Calculated properties

When a C atom (bonded to H and 2 C; one of 5 alike) of intact adsorbed PhSH on amorphous HfO₂ with a surface OH density of 6.7 nm⁻² (coverage 0.84 per nm²) is calculated with r2SCAN ΔSCF on r2SCAN+rVV10 geometries (remark: its lab check passed, but had no case like this; one small patch, and a learned potential made the glass), the core-level C 1s binding energy (from the vacuum level of the adsorbate-free surface, calibrated to one measured line) is 289.62 eV.
When Mn on Ga's site next to interstitial H in wurtzite GaN (P63mc) (charge +1, Cs symmetry) is calculated with DFT (r2SCAN), the bond length H-N (at the defect) is 1.017 Å, the distance H···N (to the nearest acceptor that the defect's H faces) is 2.545 Å and the net spin moment is 4 μB.
When the gas-phase reaction Al(dmap)Cl2 → AlHCl2 + CH3N(CH3)CH2C(CH3)O (dmap: 1-dimethylamino-2-propoxide) is calculated with PBE0-D3(BJ), the magnitude of the transition state's imaginary frequency is 437 cm-1, the C-H distance in the transition state (breaking bond) is 1.964 Å, the Al-O distance in the transition state (breaking bond) is 1.923 Å and the Al-H distance in the transition state (forming bond) is 1.664 Å.
When shear displacement of 1/3[11̄00] across the (0001) slip plane in titanium (Ti) (#194) (under 3% compressive strain along the plane's normal, counting the work against that constant stress) is calculated with RPBE on r2SCAN geometries (remark: not checked against measurements), the unstable stacking fault energy (relaxed only along the normal) is 453 mJ/m² and the fault energy after the whole slip (relaxed only along the normal) is 341 mJ/m².
We ran PBEsol + Boltzmann transport with a constant mean free path on LiSnS₂ (#166) (r2SCAN structure) (remark: the same calculation in r2SCAN missed its lab check; the lattice has imaginary phonons at 295 K in one or more functionals; the mean Hall coefficient's sign depends on the scattering that is assumed) and found that its ordinary weak-field Hall coefficient at 295 K (negative if electron-like) (field along a) is 1.39 ×10⁻¹⁰ m³/C, its ordinary weak-field Hall coefficient at 295 K (negative if electron-like) (field along c) is -3.33 ×10⁻¹⁰ m³/C and its ordinary weak-field Hall coefficient at 295 K (negative if electron-like) (averaged over directions) is -0.185 ×10⁻¹⁰ m³/C.
We ran r2SCAN-D4//ωB97X-D3(BJ) on the gas-phase dissociative ionization e⁻ + nacnac → CH3NC(CH3)CHC(CH3)NCH2 + H⁺ + 2 e⁻ (parent molecule: the neutral radical of the N,N'-dimethyl-2,4-pentanediiminato ligand) (remark: not checked against measurements) and found that its thermochemical threshold energy at 0 K is 15.91 eV.
We ran RPBE on rescaled rev-vdW-DF2 geometries on Al in place of one Ir atom 0.6 Å below the Si-terminated IrSi(011) surface (axes b < a < c, Al relaxes off the site) (remark: the same calculation in rev-vdW-DF2 missed its lab check on pure metals; reference state: a whole plane shifted sideways, so it may depend on the slab's size) and found that its segregation energy (from the like site 3.5 Å deep, negative if this site is favored) is 0.27 eV.
We ran BEEF-vdW on rev-vdW-DF2 geometries on an ordered monolayer of the phosphonic acid C6H7O3P (R-PO(OH)2 → RPO3H* + H*, R = phenyl, H* on a surface anion) on clean monoclinic ZrO₂(1̄11) (4.51 molecules per nm², 2 per cell) (remark: this kind of calculation missed its lab check; such changes were mostly too negative) and found that its change in work function on coating (the step in the vacuum level, with no band bending) is -1.16 eV.
When CHCHCCH* → CHCCHC* + H* on Cu(111) is calculated with optB88-vdW//rev-vdW-DF2 (remark: not checked against measurements), the reaction energy (each species adsorbed separately) is 1.09 eV.
We ran HSE06 on r2SCAN geometries on an O atom (bonded to 3 In; 2.75 Å from the defect) at an O vacancy holding one H (charge +1; as H on metal; the missing O was bonded to 1 In and 3 Ga; nearest metals Ga at 2.0 Å, Ga at 2.3 Å, Ga at 2.4 Å, In at 2.5 Å and Ga at 3.7 Å) in glassy InGaZnO₄ (remark: such values missed their lab check; a learned potential made the glass) and found that its quadrupole coupling C_Q of ¹⁷O is 4.69 MHz.
When vacancy-mediated tantalum diffusion on the aluminum sublattice in fcc aluminium (path: the lowest for long-range travel) is calculated with RPBE (remark: the same calculation in PBEsol missed its lab check), the migration volume (positive if pressure raises the barrier) is 1.3 Å³, the slope of the migration barrier with tensile biaxial strain in the (111) plane (minimum over orientations) is -24 meV/%, the slope of the migration barrier with tensile biaxial strain in the (111) plane (maximum over orientations) is 11 meV/%, the slope of the migration barrier with tensile strain under uniaxial stress along [100] (minimum over orientations) is -86 meV/% and the slope of the migration barrier with tensile strain under uniaxial stress along [100] (maximum over orientations) is 40 meV/%.
We ran ωB97X-D3(BJ) on gaseous c-C4H6F2⁺ (doublet, cation of: 1,1-difluorocyclobutane) and found that its C-F bond length is 1.292 Å, its shortest C-C bond length is 1.492 Å, its longest C-C bond length is 1.899 Å and its C-H bond length is 1.089 Å.
We ran r2SCAN+rVV10 on the reaction O-SiHCl2* + H2O + H2O → O-SiHCl(OH)* + HCl + H2O (co-reactant's ligand exchange; following O-H* + SiHCl3 → O-SiHCl2* + HCl; the grafted Si is bonded to one O of the surface) on hydroxylated α-cristobalite SiO₂(101) with 4.9 single silanols per nm² (1.63 nm² cell) and found that its Bader charge of the reacting Si atom at the transition state is 3.11 e and its Bader charge of the reacting Cl atom at the transition state is -0.74 e.
When a surface Al atom (bonded to 3 O, and to N of the adsorbate; 0.3 Å above the adsorbate-free surface's top heavy atom; one of 2 alike) beside reacted ZrCp(NMe2)3 (split into C6H18N3Zr (on Al and O) and C5H5 (on Al)) on clean α-Al₂O₃(0001) slab (coverage 0.73 per nm²) is calculated with r2SCAN ΔSCF on r2SCAN+rVV10 geometries (remark: its lab check passed, but had no case like this; other products may be lower), the core-level Al 2p3/2 binding-energy shift (relative to the substrate's own line) is -0.52 eV, the initial-state part of the Al 2p3/2 shift (relative to the substrate's own line) is -0.66 eV and the final-state (screening) part of the Al 2p3/2 shift (relative to the substrate's own line) is 0.14 eV.
When the W/o-Hf₀.₅Zr₀.₅O₂/W stack in short circuit ((001)-oriented Pca2_1 film, (110)-oriented metal) (8 cation planes thick, ordered alloy, bcc W strained to fit the film, abrupt single-domain model, polarization counted from cubic fluorite, with 1/2 N added for each outermost cation at its top interface, polarized toward the top interface, at the interface that the polarization points toward) is calculated with r2SCAN+rVV10 (remark: not checked against measurements), the areal density of contacts from the film's Hf to the electrode's W is 15.1 per nm², the shortest length of contacts from the film's Hf to the electrode's W is 2.87 Å, the mean length of contacts from the film's Hf to the electrode's W is 3.39 Å, the areal density of contacts from the film's Zr to the electrode's W is 16.4 per nm², the shortest length of contacts from the film's Zr to the electrode's W is 2.89 Å and the mean length of contacts from the film's Zr to the electrode's W is 3.36 Å.
When an O atom (bonded to 1 Ga and 2 Zn; 3.30 Å from the defect) at an O vacancy (charge 0; the missing O was bonded to 2 Ga and 1 Zn; nearest metals Ga at 1.5 Å, Ga at 1.8 Å, Ga at 3.2 Å, Zn at 3.3 Å and Zn at 3.4 Å) in amorphous mixed oxide of indium, gallium and zinc in the atomic proportions 1:1:2 is calculated with LAK on r2SCAN geometries (remark: such values missed their lab check; a learned potential made the glass; includes a lasting rearrangement of the glass), the quadrupole coupling C_Q of ¹⁷O is 5.61 MHz.
When the reaction N-H* + SiHCl3 → N-SiCl3* + H2 (first ligand exchange) on β-Si₃N₄(0001) with NH₂ at 6.0 × 10¹⁴ cm⁻² and NH at 6.0 × 10¹⁴ cm⁻² (1.50 nm² cell) is calculated with HSE06-D3(BJ)//r2SCAN+rVV10 (remark: r2SCAN+rVV10 missed its lab check on barriers), the activation barrier (from the adsorbed state) is 1.28 eV, the transition-state energy (relative to the separated reactants) is 0.54 eV, the reverse barrier (from the adsorbed products) is 1.81 eV and the overall barrier (largest rise from any state to a later one, desorption included) is 1.28 eV.
When the B–Sb pair (neutral atoms, isolated) (lowest electronic state found, head-on collision, by centre-of-mass energy) is calculated with scalar-relativistic r2SCAN (remark: not checked against measurements), the distance of closest approach (at 1 eV) is 1.580 Å, the distance of closest approach (at 3 eV) is 1.497 Å, the distance of closest approach (at 10 eV) is 1.330 Å, the distance of closest approach (at 30 eV) is 1.107 Å, the distance of closest approach (at 100 eV) is 0.834 Å and the distance of closest approach (at 300 eV) is 0.615 Å.
We ran RPBE//rev-vdW-DF2 on adsorbed CH₃C(C)C(CH₂)CH₂ on Ru(101̄5) (remark: the same calculation in rev-vdW-DF2 missed its lab check) and found that its formation energy (against CH4(g) and H2(g)) is 5.89 eV.
When the [11̄1]-oriented step edge on the (110) face of moly disilicide (MoSi₂) (C11b structure, unreconstructed, one layer high, from the vicinal (3 2 -1) surface with terraces 9.8 Å wide, lowest-energy edge termination in PBEsol at midway chemical potentials, whose least coordinated atom is Si with 5 neighbours, stoichiometric, for the Si atom with 5 neighbours within 3.13 Å) is calculated with DFT-PBEsol, the outward displacement from the bulk site (normal to the vicinal surface) is -0.09 Å and the mean change in its bond lengths from the bulk is -2.8 %.
When a Zn atom (bonded to 4 O; 2.95 Å from the defect) at an O vacancy holding one H (charge -1; as H on metal; the missing O was bonded to 4 Zn; nearest metals Zn at 1.9 Å, Zn at 2.1 Å, Zn at 2.1 Å, Zn at 2.8 Å and Zn at 3.0 Å) in amorphous mixed oxide of indium, gallium and zinc in the atomic proportions 1:1:4 is calculated with DFT (r2SCAN) (remark: not checked against measurements; a learned potential made the glass; it may ionize in a larger cell; metals trap two of the electrons, and in HSE06 such forms are almost never as stable as charge +1; without the cell's charged background, about 0.2 eV higher per unit of positive charge; with the core hole its sign may differ), the initial-state Zn 1s binding-energy shift (relative to its element's mean in the defect-free film) is 0.14 eV and the initial-state Zn 1s binding-energy shift (relative to the same atom without the defect) is 0.12 eV.
When a Zn atom (bonded to 3 O; to 4 O without the defect; 1.76 Å from the defect) at an O vacancy (charge 0; the missing O was bonded to 3 In and 1 Zn; nearest metals Zn at 1.8 Å, In at 2.0 Å, In at 2.5 Å, In at 2.7 Å and Zn at 2.8 Å) in amorphous In-Zn oxide (In:Zn = 1:1) is calculated with DFT (r2SCAN) (remark: such values missed their lab check; a learned potential made the glass; the sign means little, as η is near 1), the quadrupole coupling C_Q of ⁶⁷Zn is -10.9 MHz and the field-gradient asymmetry η is 0.92.
When the electron-induced loss of a singly charged chlorine cation from gas-phase IrCl(PF₃)₂ leaving neutral Ir(PF₃)₂ and 2 free electrons is calculated with B2GP-PLYP-D3(BJ)//ωB97X-D3(BJ) (remark: not checked against measurements), the thermochemical threshold energy at 0 K is 17.38 eV.
We ran ωB97M-V/SMD//B3LYP-D4 on the aqueous cleavage of the Si-N bond of SiH(OH)2-NHSiH3 (a cluster model of silicon nitride) by HF2⁻ (3 further explicit waters, etchant at 1 mol/L, associative path) (remark: this method missed its lab check) and found that its electronic energy of the product complex relative to the separated reactants is -89.4 kJ/mol.
When a N(CH₃)₂ adsorbate layer on Si-terminated PtSi(011), indexed with b < a < c (1.58 nm² cell) is calculated with rev-vdW-DF2 (remark: not checked against measurements; the surface itself rearranges; a forced packing, past saturation), the mean formation energy per adsorbate (6.3 per nm², against CH4(g), NH3(g) and H2(g)) is 1.32 eV and the mean formation energy per adsorbate (7.6 per nm², against CH4(g), NH3(g) and H2(g)) is 2.10 eV.
When an H atom (of a hydroxyl; nearest O at 0.982 and 1.80 Å; its O has Zn at 2.02 Å (which has 4 O), Zn at 2.13 Å (5 O), In at 2.24 Å (6 O)) at interstitial H (charge +1; as a hydroxyl; nearest metals Zn at 2.3 Å, In at 2.6 Å, In at 2.6 Å, Zn at 2.6 Å and In at 2.9 Å) in amorphous In-Zn mixed oxide with a molar In-to-Zn ratio of 2:1 is calculated with DFT (r2SCAN) (remark: such values missed their lab check, which had only other elements; a learned potential made the glass), the quadrupole coupling C_Q of ²H is 0.241 MHz and the field-gradient asymmetry η is 0.04.
When the gas-phase dissociative ionization e⁻ + SiMe2(OSiH3) → SiMe2⁺ + SiH3O + 2 e⁻ is calculated with PBE0-D3(BJ)//ωB97X-D3(BJ) (remark: not checked against measurements), the thermochemical threshold energy at 0 K is 12.13 eV.
When interstitial Ta in diamond cubic Si (Fd-3m) (net spin 2 μB at charge +1 and 1 μB at charge 0) is calculated with hybrid DFT (HSE06) (remark: the spin is unsure), the transition level above valence band (+1/0) is 0.63 eV and the transition level below conduction band (+1/0) is 0.51 eV. Experiment gives Si (Fd-3m) a defect level below the conduction band of 0.58 eV (for Ta, donor, probably interstitial).
When a Si dangling bond (backed by three Si) near the interface of SiO2 on Si(001) (0.7 Å into the Si from interface 2, total charge 0, reaction: Si• + H2 → Si-H + H) is calculated with r2SCAN+rVV10 (remark: one path at one site in one model; the released atom ends up bonded, not free; an end point may not be fully relaxed; more than one step, with one saddle converged; the same calculation in HSE06 missed its lab check), the energy of the transition state relative to the neutral dangling bond alone and H2 in the gas is 1.08 eV.
When a Zn atom (neighbours O at 1.87, 1.96, 2.01 and 2.07 Å; nearest metal Ga at 2.76 Å; 3.25 Å from the defect) at interstitial H (charge 0; as H on metal; nearest metals Zn at 1.8 Å, Zn at 1.9 Å, Zn at 3.0 Å, Ga at 3.2 Å and Zn at 3.3 Å) in amorphous Ga-Zn mixed oxide with a molar Ga-to-Zn ratio of 1:1 is calculated with DFT (r2SCAN) (remark: a learned potential made the glass; the structure isn't a minimum in HSE06; the isotropic part lacks core polarization; this form is never the stable one in HSE06), the isotropic ⁶⁷Zn hyperfine coupling is -4.5 MHz, the principal ⁶⁷Zn hyperfine value (smallest in size) is -3.3 MHz, the principal ⁶⁷Zn hyperfine value (middle in size) is -4.4 MHz and the principal ⁶⁷Zn hyperfine value (largest in size) is -5.8 MHz.
When wurtzite Al0.75Sc0.25N with Ca on 2.08% of the cation sites and O on 2.08% of the anion sites (stress-free, one quasi-random Al35Sc12CaN47O cell) is calculated with DFT (r2SCAN), the static permittivity perpendicular to c (at fixed strain) is 9.16 and the static permittivity along c (at fixed strain) is 12.25.
We ran DFT (r2SCAN) on an O atom (bonded to 3 In and 1 Zn; 3.55 Å from the defect) at an O vacancy holding two H (charge +2; as one H on metal and a hydroxyl; the missing O was bonded to 3 In; nearest metals In at 2.1 Å, In at 2.1 Å, In at 2.3 Å, In at 3.4 Å and In at 3.6 Å) in amorphous In-Zn mixed oxide with a molar In-to-Zn ratio of 5:1 (remark: such values missed their lab check; a learned potential made the glass; includes a lasting rearrangement of the glass) and found that its quadrupole coupling C_Q of ¹⁷O is -0.75 MHz and its field-gradient asymmetry η is 0.81.